{"formula": "reaction Ru(cod)(CO)3(g) + 8 NH3(g) → Ru(s) + 8 HCN(g) + 3 CO(g) + 14 H2(g)", "case": "cod: 1,5-cyclooctadiene", "xc": "CCSD(T) with measured sublimation enthalpies", "reaction enthalpy at 298 K [eV]": 15.19}
{"formula": "reaction MoO2Cl2(g) + CH3OH(g) → Mo(s) + CO2(g) + 2 HCl(g) + H2O(g)", "xc": "CCSD(T) with measured sublimation enthalpies", "reaction enthalpy at 298 K [eV]": -0.11}